Calculated properties

IrAl in Pm-3m, Br trapped at a vacancy of Ir, Br next to 8 Al and 5 Ir | DFT (r2SCAN) (remark: the real crystal is probably full of vacancies, unlike this ideal one) | shortest Br-Al distance: 2.51 Å | shortest Br-Ir distance: 2.71 Å | distance of Br from the nearest ideal Ir site (a vacated one): 0.37 Å